Simulation summary

P at the O position (site 1 of 2) in titanium(III) oxide (Ti₂O₃) in Immm, no. 71 (1 in 27) was studied in HSE06 hybrid DFT (remark: doubtful: the cells may differ in a second way, such as a distortion that only some of them made, so their differences needn't come from the stated change), where its density of states N(E) averaged over approximately E_F ± 0.4 eV equals 0.237 states/eV per atom.

Within DFT (PBEsol), a neutral Co-on-Pd antisite defect in delafossite PdCoO₂ (28-atom cell) is found to have a density of states N(E) averaged over approximately E_F ± 0.4 eV of 0.503 states/eV per atom, a spin polarization ratio near the Fermi energy of -17.37 %, a total spin magnetic moment of the cell of 1.085 μB and a maximum site-projected spin moment of 1.174 μB.

Within r2SCAN+SOC, Se at the N position (site 1 of 4) in Hf₆TiN₇ in R3̄m, no. 166 (14.3% Se) is found to have a density of states N(E) averaged over approximately E_F ± 0.4 eV of 0.376 states/eV per atom.

Within HSE06 hybrid DFT, a neutral Bi-on-Sc antisite (site 2 of 2) in Sc2BiTe in R3m (28-atom cell, from the pure elements) (remark: doubtful: it includes the strain energy of another functional's geometry) is found to have a ΔE_f of 3.2 eV.